DFT results

crystal	symmetry	method	remark	net magnetization [μB per atom]
VMnGe	Pmmn	DFT (r2SCAN)	the magnetic order is undecided	0.5
LuNi$_2$Si	P6$_3$/mmc	DFT (r2SCAN)	-	0.0
Cs$_3$AlO$_3$	C2/m	DFT (r2SCAN)	-	0.0
Mg2CoMnO4	P2	r²SCAN+U	-	0.4
NaSrP	P6$_3$mc	DFT (PBE)	-	0.0
Eu$_3$AsN	Pm$\bar{3}$m	DFT (r2SCAN)	-	4.2
NbFe6Au2Ge4	P6/mmm	DFT (r2SCAN)	-	0.0
TlCuMnTe2	I-4m2	r²SCAN+rVV10	-	0.0
Ba$_2$LuTaO$_6$ (barium lutetium tantalate)	Fm$\bar{3}$m	DFT (PBE)	-	0.0
Ac$_3$Te$_2$I$_5$	P2$_1$/m	r²SCAN+D4	-	0.0
NOCl2	P-1	r²SCAN+D3	-	0.0
Rb$_3$Mg$_2$Br$_4$F$_7$	I4/mmm	r²SCAN+rVV10	-	0.0